| formula | symmetry | functional | volume [Å^3/atom] |
|---|---|---|---|
| PrMnO₄ | I4₁/amd | r2SCAN meta-GGA | 14.6 |
| Pd₁₅InBi₄ | P4/mmm | r2SCAN meta-GGA | 17.0 |
| Sr₂Pd₂Bi₃ | Cmcm | r²SCAN+rVV10 | 27.6 |
| SiAsN₃ | P2₁ | r²SCAN+rVV10 | 12.2 |
| V₃Mn₃Si₂ | R3m | r2SCAN meta-GGA | 11.8 |
| Y₃GaSi₃ | Imm2 | r2SCAN meta-GGA | 21.0 |
| MgZnS₂ | I-42d | r²SCAN+rVV10 | 20.9 |
| Zr₃TiN₄ | R-3m | r2SCAN meta-GGA | 11.4 |